Computed values

- gas-phase protolysis Rh(acac)(cod) + HCl → Rh(cod)Cl + Hacac, Hacac: acetylacetone (enol), acac: acetylacetonate, cod: 1,5-cyclooctadiene: ωB97M-V//ωB97X-D3(BJ) (remark: this method missed its lab check on activation energies; the saddle lies below the separated products) enthalpic barrier at 298 K from infinitely separated reactants along the singlet reaction path 18.5 kJ/mol
- a free-standing (011) film of 8 cation layers cut from monoclinic (P21/c) HfO2, with 3 NH3 taken up on each face per 37 Å² cell: r2SCAN+rVV10 (remark: not checked against measurements; sensitive to the arrangement of H) cation Bader charge averaged over cation layer 1 (layer 1 at the face with the higher vacuum level) 2.62 e, cation Bader charge averaged over cation layer 2 (layer 1 at the face with the higher vacuum level) 2.64 e, cation Bader charge averaged over cation layer 3 (layer 1 at the face with the higher vacuum level) 2.65 e, cation Bader charge averaged over cation layer 4 (layer 1 at the face with the higher vacuum level) 2.65 e, cation Bader charge averaged over cation layer 5 (layer 1 at the face with the higher vacuum level) 2.65 e, cation Bader charge averaged over cation layer 6 (layer 1 at the face with the higher vacuum level) 2.65 e
- alpha-Ga₂O₃ (No. 167), P_Ga, charge +2, no free-carrier scattering, 1e20 defects/cm³, averaged over directions: HSE06 (partly with r2SCAN force constants) + T-matrix and Boltzmann transport (remark: the same calculation in r2SCAN missed its lab check on dopants that give free carriers; the defect's scattering is probably a little low) lattice thermal conductivity κ_L at 300 K for a boundary mean free path of 20 nm 5.23 W/m·K, lattice thermal conductivity κ_L at 300 K for a boundary mean free path of 100 nm 7.84 W/m·K, lattice thermal conductivity κ_L at 300 K for a boundary mean free path of 1000 nm 11.4 W/m·K
- amorphous form of InGaZnO₄, O vacancy (charge +1; the missing O was bonded to 2 Ga and 1 Zn; nearest metals Ga at 1.7 Å, Ga at 1.8 Å, Zn at 2.0 Å, In at 3.7 Å and Zn at 3.8 Å): HSE06 on r2SCAN geometries (remark: not checked against measurements; a learned potential made the glass; this form is never the stable one in HSE06) standard deviation of the full EPR spectrum due to In, Ga and H hyperfine splittings 60.1 mT, standard deviation of the full EPR spectrum due to In, Ga and H hyperfine splittings excluding the largest-contributing nucleus 40.3 mT, effective fraction of the ~170-atom cell over which the spin is delocalised (participation ratio) 0.047